Calculated properties

Task: estimate the LDA on r2SCAN+rVV10 geometries result for an isolated slab with 6 metal-atom layers built from bulk ferroelectric Pca21 Hf0.5Zr0.5O2 in the (001) orientation (polar axis c, Hf and Zr in alternate planes, at -3% biaxial strain, with 1 × (OH⁻ added on the positive face and H⁺ added on the negative face) per 25 Å² cell) (remark: not checked against measurements).
Answer: surface energy (mean of both faces, relative to the equally strained crystal and free H2O at 0 K) 1.31 J/m2, energy relative to the bulk monoclinic (P21/c) phase without strain and free H2O at 0 K 426.2 meV per cation and energy of the equally strained crystal that it was cut from relative to the bulk monoclinic (P21/c) phase without strain 86.9 meV per cation

Q: What does PBEsol on r2SCAN+rVV10 geometries give for an M-phase (P21/c) ZrO2 (110) film with 3 layers of metal ions and vacuum on both sides (clean surface) (remark: not checked against measurements)?
A: The surface energy (mean of both faces) is 1.71 J/m2, the energy relative to the bulk monoclinic (P21/c) phase is 1370.4 meV per cation and the magnitude of the difference between its faces' vacuum levels is 0.09 eV.

Task: estimate the PBEsol on r2SCAN+rVV10 geometries result for a T-phase (P42/nmc) HfO2 (112) film with 8 layers of metal ions and vacuum on both sides (hkl for a 3.6 × 3.6 × 5.2 Å cell, 1 O_ads (peroxo) per 36 Å² cell per side) (remark: not checked against measurements).
Answer: surface energy (mean of both faces, relative to the crystal and free O2 at 0 K) 1.40 J/m2, energy relative to the bulk monoclinic (P21/c) phase and free O2 at 0 K 530.7 meV per cation, energy of the crystal that it was cut from relative to the bulk monoclinic (P21/c) phase 134.8 meV per cation, energy change from the bare film (per O added as a peroxide, taking up O2, negative if favorable) -0.700 eV and magnitude of the difference between its faces' vacuum levels 1.00 eV